monoclinic hafnium dioxide (P21/c), Zr–Sc defect pair (ZrHf–ScHf), charge 0, spin 1/2, about C1 symmetry, nucleus: O with 2 Hf at 2.02 to 2.11 Å and 1 Sc at 2.06 Å, 2.77 Å from the atom with the most spin by r2SCAN on HSE06 geometries => e²qQ/h for ¹⁷O 0.91 MHz, spin density integrated over the atom's Voronoi cell 0.056 electrons
aluminium nitride (P63mc), periodically ordered alloy containing 1 Be_Al per 8 Al lattice sites, wurtzite structure, neutral Al7BeN8 cell of symmetry P3m1, in tension along [0001], other stresses relaxed by r²SCAN (remark: the cell distorts with no load, and only one orientation of that was followed) => energy relative to the unstrained structure at 15% tensile strain 173.7 meV atom⁻¹, energy relative to the unstrained structure at 16.5% tensile strain 205.6 meV atom⁻¹, energy relative to the unstrained structure at 17.5% tensile strain 227.0 meV atom⁻¹, energy relative to the unstrained structure at 18.8% tensile strain 253.3 meV atom⁻¹, energy relative to the unstrained structure at 20% tensile strain 277.7 meV atom⁻¹
clean GaSb(110), reaction In (adatom) + Ga (top layer) → In (top layer) + Ga (adatom) (incorporation of an adatom), 1.58 nm² cell by HSE06-D3(BJ)//r2SCAN+rVV10 (remark: not checked against measurements; includes a rearrangement of the surface) => incorporation energy ΔE (exothermic negative) 0.30 eV
a shorted capacitor of wurtzite AlN (0001) between Pt(111) electrodes, 8 cation planes thick, fcc Pt strained to fit the film, abrupt single-domain model, with 1/3 N removed and 1/3 O added for each outermost cation at its top interface, polarized toward the top interface, at the interface that the polarization points toward by r2SCAN+rVV10 (remark: not checked against measurements; an electrode reconstructed) => distance between the film's outermost cation plane and the first electrode plane 2.22 Å, corrugation of the electrode plane nearest the film 0.19 Å, areal charge density σ of the nearer electrode half from Bader analysis -9.18 e/nm², average net Bader charge of the outermost N in the film -2.36 e, average net Bader charge of the outermost O in the film -1.73 e, largest outward offset of the film's N from its terminal cation layer -0.75 Å
single Cd atom on freestanding 1T-SnS2 monolayer with two S vacancies at nearest sites on opposite faces by RPBE on r2SCAN+rVV10 geometries (remark: the same calculation in r2SCAN+rVV10 missed its lab check) => E_ads at the most favorable site, referenced to the isolated atom, positive for binding -0.28 eV, ETS − E_free atom for penetration through the sheet 0.97 eV, most favorable site energy, adatom on the perfect sheet as reference -0.33 eV, ΔETS for passing through the sheet (ref. adatom on pristine sheet) 0.36 eV
lone Ti atom adsorbed on Ir(111) with both in-plane lattice constants expanded by 1.5% by transition-state theory on PBEsol with r2SCAN+rVV10's prefactor (remark: not checked against measurements) => hopping rate per path in the easiest direction at 25 °C 96000 s⁻¹, hopping rate per path in the easiest direction at 100 °C 3.2e+06 s⁻¹, hopping rate per path in the easiest direction at 250 °C 1.7e+08 s⁻¹, hopping rate per path in the easiest direction at 400 °C 1.6e+09 s⁻¹
hydroxylated (101) face of α-cristobalite SiO2 with 4.9 OH nm⁻² present as single silanols, band of the O-H stretch of weakly hydrogen-bonded OH bonded to Si (the lower in wavenumber of 2 such; 2 modes per cell) at the reacting site before the step O-H* + Mo(NMe2)4 → O-Mo(NMe2)3* + HNMe2, 1.6 nm² cell by rev-vdW-DF2 (remark: not checked against measurements) => infrared intensity I⊥ (per cell, field perpendicular to the surface plane) 33 km/mol
polar orthorhombic Hf0.5Zr0.5O2 (space group Pca2_1) with 6.25% of the cations replaced by Ga and 6.25% by P, stress-free, one quasi-random Hf14Zr14Ga2P2O64 cell by r²SCAN (remark: not checked against measurements) => isotropic aggregate bulk modulus, (KV + KR)/2 161 GPa, shear modulus G (VRH) 76 GPa